Simulation summary

| Formula | Space group | Functional | Result |
|---|---|---|---|
| BiCuO3 | P2_1/c | r2SCAN | elastic stiffness C46 -4.2 GPa |
| SrRhPdAl5 | Imm2 | r2SCAN | elastic stiffness C44 33.0 GPa; elastic stiffness C55 45.5 GPa; elastic stiffness C66 59.4 GPa |
| Mg3InN | Pm-3m | r2SCAN | elastic stiffness C11 121 GPa; elastic stiffness C12 54.5 GPa; elastic stiffness C44 67.3 GPa |
| Ni3PtSi4 | Pm | r2SCAN | elastic stiffness C44 109 GPa; elastic stiffness C55 132 GPa; elastic stiffness C66 116 GPa; elastic stiffness C15 -4.8 GPa; elastic stiffness C25 -3.0 GPa; elastic stiffness C35 -2.6 GPa |
| Ho2NiB4O10 | P21/c | r²SCAN+U | elastic stiffness C44 137 GPa; elastic stiffness C55 135 GPa; elastic stiffness C66 118 GPa; elastic stiffness C15 -2.2 GPa; elastic stiffness C25 -5.4 GPa; elastic stiffness C35 1.8 GPa |
| Mg3Ni4As4 | Immm | r2SCAN | elastic stiffness C44 43.2 GPa; elastic stiffness C55 22.9 GPa; elastic stiffness C66 31.7 GPa |
| TlGe3TaO9 | P-6c2 | r2SCAN | elastic stiffness C11 120 GPa; elastic stiffness C12 30.4 GPa; elastic stiffness C13 58.1 GPa; elastic stiffness C33 173 GPa; elastic stiffness C44 29.1 GPa |
| Ag5Sb | C2/m | r2SCAN | elastic stiffness C46 -12.6 GPa |